{"formula": "BeW3N6", "sg": "R3m", "xc": "r2SCAN", "crystallographic density D_x [g/cm^3]": 11.51, "E_hull (compound itself excluded from the hull) [meV/atom]": 106, "cohesive energy [eV atom⁻¹]": 6.19}
{"formula": "orthorhombic RaSbI", "sg": "Pnma, #62", "xc": "vdW-DF3-opt2", "crystallographic density D_x [g/cm^3]": 6.56, "E_hull (compound itself excluded from the hull) [meV/atom]": 7}
{"formula": "orthorhombic Tl₄(CO₃)ICl", "sg": "Pmm2, #25", "xc": "r2SCAN+rVV10", "crystallographic density D_x [g/cm^3]": 7.13, "cohesive energy [eV atom⁻¹]": 3.93}
{"formula": "orthorhombic CrCl", "sg": "Cmcm, #63", "xc": "r2SCAN+U", "crystallographic density D_x [g/cm^3]": 3.30}
{"formula": "tetragonal ordered SmOBr₀.₂₅Cl₀.₇₅", "sg": "P4mm, #99", "xc": "PBE", "crystallographic density D_x [g/cm^3]": 6.25, "E_hull (compound itself excluded from the hull) [meV/atom]": 13}
{"formula": "Rb2TlInBr6", "sg": "Fm-3m", "xc": "r2SCAN+rVV10", "crystallographic density D_x [g/cm^3]": 4.29, "cohesive energy [eV atom⁻¹]": 2.92}
{"formula": "triclinic Hf₂Co₁₁", "sg": "P1̄, #2", "xc": "r2SCAN", "crystallographic density D_x [g/cm^3]": 10.17, "E_hull (compound itself excluded from the hull) [meV/atom]": 161, "cohesive energy [eV atom⁻¹]": 4.97, "DOS at the Fermi level [per eV per atom]": 0.68}
{"formula": "hexagonal YZrAl₃C₄", "sg": "P6₃mc, #186", "xc": "r2SCAN", "crystallographic density D_x [g/cm^3]": 4.51, "E_hull (compound itself excluded from the hull) [meV/atom]": 45, "cohesive energy [eV atom⁻¹]": 6.19, "DOS at the Fermi level [per eV per atom]": 0.095}
{"formula": "rhombohedral NaTaN₂", "sg": "R3̄m, #166", "xc": "PBE", "crystallographic density D_x [g/cm^3]": 7.93, "cohesive energy [eV atom⁻¹]": 5.84}
{"formula": "monoclinic silver tetrachloroaurate", "sg": "C2/c, #15", "xc": "r2SCAN", "crystallographic density D_x [g/cm^3]": 4.68, "E_hull (compound itself excluded from the hull) [meV/atom]": 11, "cohesive energy [eV atom⁻¹]": 2.44}
{"formula": "rhombohedral Rb₃Mo₂I₉", "sg": "R3m, #160", "xc": "r2SCAN+rVV10", "crystallographic density D_x [g/cm^3]": 4.80, "E_hull (compound itself excluded from the hull) [meV/atom]": 12, "cohesive energy [eV atom⁻¹]": 2.91}
{"formula": "orthorhombic Sr₂MnCrO₆", "sg": "Cmc2₁, #36", "xc": "r2SCAN+U", "crystallographic density D_x [g/cm^3]": 5.33, "E_hull (compound itself excluded from the hull) [meV/atom]": 29}
{"formula": "rocksaline MgMoN₂", "xc": "r2SCAN", "crystallographic density D_x [g/cm^3]": 6.38, "E_hull (compound itself excluded from the hull) [meV/atom]": -217, "cohesive energy [eV atom⁻¹]": 5.30}
{"formula": "KCaAs", "sg": "P63/mmc", "xc": "optB86b-vdW", "crystallographic density D_x [g/cm^3]": 3.22, "E_hull (compound itself excluded from the hull) [meV/atom]": 71}
{"formula": "rocksalt cerium monoarsenide", "xc": "r2SCAN+U", "crystallographic density D_x [g/cm^3]": 6.21}
{"formula": "SnTaO2F3", "sg": "Cc", "case": "no spin", "xc": "r2SCAN+rVV10", "crystallographic density D_x [g/cm^3]": 6.27, "cohesive energy [eV atom⁻¹]": 5.75}